Calculated properties

cubic Ag [No. 225], suspended (100)-oriented film, 1.85 nm in thickness,, 9 atomic layers by r2SCAN (remark: this method missed its lab check on elements' work functions) → work function 4.20 eV
bare CoSi2(111), ending in a Si-Co-Si trilayer, F atom (in C4F5; bonded to C; one of 5 alike) of reacted hexafluorobutadiene (split into C4F5 (on Co and Si) and F (on Si)), coverage 0.91 per nm² by RPBE ΔSCF on r²SCAN+rVV10 geometries (remark: its lab check passed, but had no case like this; other products may be lower) → Fermi-referenced F 1s XPS binding energy calibrated to a single measured peak 685.30 eV
wurtzite Al$_{0.67}$Sc$_{0.33}$N with 12.5% Lu on the cation sublattice, stress-free, one quasi-random Al26Sc16Lu6N48 cell, lowest unconstrained path found for polarization reversal in 48 formula units by r2SCAN (remark: not checked against measurements) → ferroelectric switching barrier 54.0 meV per formula unit
Ru_4/TiO$_2$(110) (rutile, clean surface), lowest form found, unreacted with the surface by rev-vdW-DF2 (remark: the same calculation in r2SCAN+rVV10 missed its lab check; depends on the slab's thickness) → island binding energy per atom with respect to well-separated adatoms (> 0 if bound) 1.78 eV, binding energy of one atom to the rest of the adsorbed cluster, relative to an isolated adatom (positive if bound) 2.76 eV, E$_{form}$ per atom (vs. bulk metal) 2.63 eV, binding energy per atom relative to free atoms (positive = bound) 4.53 eV, reaction energy for dissociation into adsorbed fragments of 2 and 2 atoms 1.93 eV
Ni substituting for Si at the Σ5 (310)[001] symmetric tilt grain boundary in fluorite NiSi2, substituting for Si 1.2 Å from the boundary plane, one antisite atom per 0.92 nm² by r2SCAN (remark: not checked against measurements) → energy change on moving the solute from a substitutional site in bulk NiSi$_2$ to the segregation site 0.40 eV
amorphous Si$_3$N$_4$ substrate covered with NH$_2$ at 4.3 per nm² and NH at 4.3 per nm², etch step (*N)2SiF2 + HF(g) → (*N)SiF3 + *NH (HF breaking the Si-N back bond; once the site has reacted with 1 HF), at the Si that starts bonded to F at 1.59, F at 1.61, N at 1.73 and N at 1.75 Å, whose 1.73 Å bond breaks, 1.16 nm² cell by transition-state theory on HSE06-D3(BJ)//r²SCAN+rVV10 with a CCSD(T) cluster correction (remark: r2SCAN+rVV10 missed its lab check on barriers; its edge-sharing tetrahedra may be unusually reactive; one patch of a glass that a learned potential made; one site of one small amorphous model; the surface is metastable, as it has a lower form) → decadic logarithm of the barrier-crossing frequency per vacant site in s⁻¹ from the gas at 1 Torr and 25 °C -15.3, decadic logarithm of the barrier-crossing frequency per vacant site in s⁻¹ from the gas at 1 Torr and 250 °C -7.7, decadic logarithm of the barrier-crossing frequency per vacant site in s⁻¹ from the gas at 1 Torr and 600 °C -3.6, decadic logarithm of the barrier-crossing rate constant in s⁻¹ from the adsorbed state at 25 °C -10.5, decadic logarithm of the barrier-crossing rate constant in s⁻¹ from the adsorbed state at 250 °C -0.7, decadic logarithm of the barrier-crossing rate constant in s⁻¹ from the adsorbed state at 600 °C 4.5
OH-terminated 4H-SiC(0001) (one OH per surface Si atom), reaction O-H* + MoO2Cl2 → O-MoO2Cl* + HCl, 0.98 nm² cell by HSE06-D3(BJ)//r²SCAN+rVV10 (remark: not checked against measurements; on the hexagonally stacked one of this polytype's two terraces) → reaction energy from the separated reactants to the adsorbed products -0.78 eV, energy of the separated products relative to the separated reactants -0.44 eV, desorption energy of the gaseous by-product 0.34 eV
aqueous cleavage of the Si-O bond of Si(OH)3-OH by NH2OH (by its O), 3 further explicit waters, etchant at 1 mol/L, associative path by DLPNO-CCSD(T)/CBS//B3LYP-D4 plus ωB97M-V/SMD solvation (remark: this method missed its lab check; the change with temperature is unreliable) → decadic logarithm of the Eyring–Polanyi rate per bond in s⁻¹ at 80 °C with etchant at 1 mol dm⁻³ -0.4
Ru(0001) slab with an adatom, added Ru atom (originally bonded to 3 Ru) carrying 3 acac, 1.57 nm² cell by r²SCAN+rVV10 (remark: crowded by its periodic images; its electronic state is in doubt) → Bader charge of the Ru atom 0.94 e, sum of the Bader charges of the ligands -2.45 e, Δz of the Ru atom (positive outward) 0.44 Å, shortest bond length between the Ru atom and the surface 2.44 Å, remaining back-bond count of the Ru atom to the surface 3
clean (10$\bar{1}$0) face of GaN, reaction Al (adatom) + Ga (top layer) → Al (top layer) + Ga (adatom) (an adatom's exchange into the top layer), 1.32 nm² cell by r²SCAN+rVV10 (remark: not checked against measurements) → forward reaction barrier, E$_a$,fwd 1.08 eV, ΔE‡_rev 2.76 eV
wurtzite AlN with Sc on 27.1% of the cation sites, stress-free, one quasi-random Al35Sc13N48 cell by LDA → piezoelectrically stiffened longitudinal sound velocity along the c axis 8.98 km/s
SiN(CH$_3$)$_2$ adspecies on the Si-terminated (011) surface of PtSi (cell axes b < a < c) by rev-vdW-DF2 → net Bader charge of the adsorbate 0.00 e, adsorption-induced work function change at a coverage of one adsorbate per 1.58 nm² -0.61 eV, wavenumber of the stiffest harmonic adsorbate mode 3020 1/cm
hydroxylated monoclinic ZrO2(-111), with 2.3 terminal OH, 2.3 bridging OH and 2.3 H2O per nm² by HSE06 ΔSCF on r²SCAN+rVV10 geometries (remark: its lab check passed, but had no case like this; its calibration, in a metal, may not carry over) → Zr 3d5/2 core-electron binding energy (CEBE) in the slab interior at ~5 Å depth, referred to vacuum and anchored to one measured line 186.24 eV
the gas-phase reaction CrO → Cr + O by a collision-limit estimate on r²SCAN-D4//PBE0-D3(BJ) (remark: not checked against measurements) → log10 of the upper-bound first-order rate constant (s⁻¹) in the high-pressure limit at 200 °C -35.0, log10 of the upper-bound first-order rate constant (s⁻¹) in the high-pressure limit at 300 °C -26.2, log10 of the upper-bound first-order rate constant (s⁻¹) in the high-pressure limit at 400 °C -20.1
adsorbate-free Si$_{0.5}$Ge$_{0.5}$(100) with p(2×2) dimer buckling, GeH4 adsorbed, 1.22 nm² cell by HSE06-D3(BJ)//r²SCAN+rVV10 (remark: not checked against measurements; one random arrangement of the alloy) → molecular adsorption energy, E(surface + molecule) − E(surface) − E(molecule) -0.60 eV
α-Al2O3 [R-3c], Cu on Al's site, in its lowest form at each charge by HSE06 (remark: the supercell may bias an open shell's anisotropy; not checked against measurements) → slope of defect formation energy vs. (001) biaxial tensile strain, charge state -1, Fermi level at VBM -223 meV/%, rate of change of the formation energy with uniaxial-stress tensile strain along [100], q = -1, Fermi energy at the valence band edge, lowest value over orientations -101 meV/%, maximum strain derivative of the defect formation energy over orientations, uniaxial tension along [100], charge state -1, Fermi level at the VBM -57 meV/%